Calculated properties

compound & symmetry & system & theory & remark & result \\
\hline
isolated neutral Cl–Pd atom pair & - & lowest electronic state found, relative to the separated-atom limit & scalar-relativistic Hartree-Fock & not checked against measurements & interatomic potential at 2 Å -1.506 eV \\
La$_2$RhIn$_8$ & #123 & crystal structure from r2SCAN & r2SCAN+SOC + Boltzmann transport with a constant mean free path & the same calculation in r2SCAN missed its lab check; so anisotropic that a polycrystal's value can lie far from the mean & 1/(e·abs(mean R$_H$)) at 295 K 1.56 ×10²² cm⁻³; Hall mobility at 295 K normalized to a 1 nm mean free path 2.18 cm2/V·s \\
bare Ru(0001) & - & ordered monolayer of the thiol C7H8S (R-SH → RS* + ½ H2, R = benzyl), 3.97 molecules per nm², 2 per cell & rev-vdW-DF2 & this kind of calculation missed its lab check; such tilts were far too large & average tilt of the tails away from the perpendicular to the surface 56.5 deg \\
gas-phase reaction [ScCl3]2 → 2 ScCl3 & - & - & a collision-limit estimate on CCSD(T)//PBE0-D3(BJ) & not checked against measurements & log₁₀ of the upper-bound high-pressure-limit rate coefficient in s⁻¹ at 200 °C -5.1; log₁₀ of the upper-bound high-pressure-limit rate coefficient in s⁻¹ at 300 °C -1.0; log₁₀ of the upper-bound high-pressure-limit rate coefficient in s⁻¹ at 400 °C 1.9 \\
NiAl (nickel monoaluminide) & #221 & substitutional Ta on the Al sublattice at an anti-phase boundary on (110), 1/2[1$\bar{1}$1] shift, after a sideways translation away from the ideal geometry & PBEsol on r2SCAN geometries & not checked against measurements & segregation energy at the site closest to the fault plane (negative = bound) -0.175 eV \\
zinc-blende GaP & F-43m & interstitial Ga, charge +2, spin 1/2, about Td symmetry, nucleus: Ga with 4 P at 2.33 to 2.47 Å and 1 Ga at 2.87 Å, 2.87 Å from the atom with the most spin, mean of 6 alike & r2SCAN on HSE06 geometries & - & atomic spin population (Voronoi partitioning) 0.017 electrons \\
dissociation of star-shaped C4* into CCC* and C* on Rh(211) & - & star-C4: three bare carbon atoms around a fourth & optB88-vdW//rev-vdW-DF2 & the same calculation in rev-vdW-DF2 missed its lab check & activation energy (E$_a$) relative to the adsorbed reactant state 0.49 eV \\
B2 ScZn & - & crystal structure from r2SCAN & r2SCAN + Boltzmann transport with a constant mean free path & not checked against measurements & relative resistivity change in a transverse magnetic field (orbital effect, averaged over three axes, B times mean free path of 100 T nm) 0.94 %; relative resistivity change in a transverse magnetic field (orbital effect, averaged over three axes, B times mean free path of 1000 T nm) 20 %; longitudinal Lorentz-force magnetoresistance Δρ/ρ$_0$ (three-axis mean, B × mean free path = 100 T nm) 0.22 %; longitudinal Lorentz-force magnetoresistance Δρ/ρ$_0$ (three-axis mean, B × mean free path = 1000 T nm) 4.3 % \\
wurtzite Ga$_{0.75}$Sc$_{0.25}$N doped with 2.08% Gd on the cation sites & - & 0 GPa, one Ga$_{35}$Sc$_{12}$GdN$_{48}$ quasirandom supercell, spatially uniform +P to −P switching through P6_3/mmc & DFT (LDA) & the same calculation in r2SCAN+rVV10 missed its lab check; real films switch at far lower fields & forward-switching intrinsic E$_c$, from the steepest gradient of the energy–polarization path 23.7 MV/cm; theoretical intrinsic coercivity from the steepest slope of the polarization-reversal path, backward 23.6 MV/cm \\
the gas-phase reaction Ti(OMe)4 → TiH(OMe)3 + HCHO & - & - & PBE0-D3(BJ) & - & transition-state imaginary wavenumber (magnitude) 125 cm-1; r‡(C···H), breaking 2.027 Å; r‡(Ti···O), breaking 2.764 Å; internuclear distance of the partially formed Ti-H bond in the activated complex 1.741 Å \\
bare Cu(111) slab & - & reaction [C4H9S]* + HfI4 → I* + [C4H9S]HfI3 at a full inhibitor layer of butanethiol (bound by BuSH → C4H9S* + ½ H2; 6.1 per nm²), less one molecule per cell,, supercell area 1.48 nm², p$_{gas}$ = 10 Pa & transition-state theory on rev-vdW-DF2//r2SCAN+rVV10 & not checked against measurements; from a constrained structure, not a true saddle; the separated products may be too high; with estimated vibrations & log10 of the site-normalized net reaction rate in s⁻¹ at 150 °C, with competing channels neglected -14.8; log10 of the site-normalized net reaction rate in s⁻¹ at 250 °C, with competing channels neglected -12.1; log10 of the site-normalized net reaction rate in s⁻¹ at 350 °C, with competing channels neglected -10.2 \\
wurtzite-structure GaN alloyed with Sc at 16.7% cation-site occupancy, Sc atoms filling entire columns along c & - & Ga$_{40}$Sc$_8$N$_{48}$ supercell, cell shape and volume relaxed to zero stress & r2SCAN+rVV10 & - & cell volume normalised by the number of cation sites 23.53 Å³; c/a ratio 1.602; internal parameter u averaged over the cell 0.3811 \\
first transition state along the HF-mediated Si–O hydrolysis pathway of an aqueous Si(OSiH$_3$)F$_2$-OSiH$_3$ cluster representing SiO$_2$ & - & 3 further explicit waters, etchant at 1 mol/L, associative path; at this point: Si-O forms & B3LYP-D4/C-PCM & - & d(Si–O) for the bond to the leaving group 1.613 Å; magnitude of the unstable-mode frequency 156 cm-1; internuclear distance of the nascent Si–O bond 2.304 Å; angle between the forming bond and the leaving-group bond 83 deg \\
wurtzite gallium nitride & - & $\mathrm{Co_{Ga}}$ defect, charge -1, spin 3/2, about C3v symmetry, nucleus: Ga with 4 N at 1.95 to 1.97 Å, 5.17 Å from the atom with the most spin & r2SCAN on HSE06 geometries & the isotropic part lacks core polarization; in a test radical the isotropic part was over 25% off the all-electron value & isotropic hf interaction constant a of ⁶⁹Ga -1.00 MHz; dipolar hyperfine coupling T(⁶⁹Ga) (A∥ = A$_{iso}$ + 2T) 0.14 MHz \\
otherwise chlorine-terminated Si(001)-2×1 surface & - & reaction PCl3(g) → PCl2* + Cl* (dissociative adsorption) at the two atoms of one dimer (bare Si and bare Si), cell area 2.36 nm² & r2SCAN+rVV10 & - & TS bond length of the new P-Si bond 2.93 Å; TS bond length of the new Cl-Si bond 2.20 Å; TS bond length of the scissile P-Cl bond 2.45 Å \\
(11$\bar{2}$0) 180° domain wall in wurtzite Al$_{0.792}$B$_{0.208}$N & - & inversion domain boundary of armchair type, one random atomic arrangement on 240 sites, no configurational averaging & r2SCAN+rVV10 & - & mean Al bond length inside a domain 1.874 Å; mean B bond length inside a domain 1.659 Å; mean bond length d$_{av}$ of Al in the domain-wall layer 1.870 Å; mean bond length d$_{av}$ of B in the domain-wall layer 1.629 Å \\